Crystal & Space group & Functional & Formation energy [eV atom⁻¹] \\
\hline
ordered Cd$_{0.2}$Hg$_{0.8}$Te & I-4m2, #119 & DFT-PBE & -0.22 \\